We ran r²SCAN on GePN3 (P2_1) and found that its elastic constant (C44) is 65.2 GPa, its elastic constant (C55) is 71.1 GPa, its elastic constant (C66) is 130 GPa, its elastic constant (C15) is 7.6 GPa, its elastic constant (C25) is -4.1 GPa and its elastic constant (C35) is -4.5 GPa.
When Y3PrS6 (P2_1/m) is calculated with r²SCAN, the elastic constant (C11) is 126 GPa, the elastic constant (C12) is 38.0 GPa, the elastic constant (C13) is 55.3 GPa, the elastic constant (C22) is 133 GPa, the elastic constant (C23) is 51.2 GPa and the elastic constant (C33) is 137 GPa.
We ran r²SCAN on BaZn2B2O6 (P2_12_12_1) and found that its elastic constant (C44) is 34.6 GPa, its elastic constant (C55) is 24.9 GPa and its elastic constant (C66) is 23.2 GPa.
We ran r2SCAN+rVV10 on churchite-type YPO4·2H2O and found that its elastic constant (C11) is 201 GPa, its elastic constant (C12) is 51.1 GPa, its elastic constant (C13) is 42.4 GPa, its elastic constant (C22) is 133 GPa, its elastic constant (C23) is 74.1 GPa and its elastic constant (C33) is 111 GPa.
When Nb3SrS6 (P6_3/mcm) is calculated with r²SCAN, the elastic constant (C11) is 157 GPa, the elastic constant (C12) is 43.3 GPa, the elastic constant (C13) is 26.0 GPa, the elastic constant (C33) is 104 GPa and the elastic constant (C44) is 23.9 GPa.
We ran r²SCAN on Fe2CoZnN (P4/mmm) and found that its elastic constant (C11) is 376 GPa, its elastic constant (C12) is 110 GPa, its elastic constant (C13) is 107 GPa, its elastic constant (C33) is 363 GPa, its elastic constant (C44) is 76.6 GPa and its elastic constant (C66) is 52.4 GPa.
When ZrMn2S4 (P4_122) is calculated with r²SCAN, the elastic constant (C11) is 109 GPa, the elastic constant (C12) is 42.3 GPa, the elastic constant (C13) is 58.8 GPa, the elastic constant (C33) is 92.6 GPa, the elastic constant (C44) is 34.8 GPa and the elastic constant (C66) is 17.5 GPa.
We ran r2SCAN+rVV10 on Sn2BaTe3 (C2/c) and found that its elastic constant (C46) is -1.4 GPa.